| formula | space group | method | remark | result |
|---|---|---|---|---|
| AuBrF6 | P2_1 | HSE06 hybrid DFT | - | calculated Eg 3.93 eV |
| Y2ScAs2 | P4/mbm | r2SCAN meta-GGA | metallic, and in good metals electrons carry most of the heat | B/G 1.61; speed of sound (longitudinal) 5.28 km/s; transverse sound velocity 3.08 km/s; Debye-averaged speed of sound 3.41 km/s; Debye temperature 359 K; κ_min 0.79 W m-1 K-1 |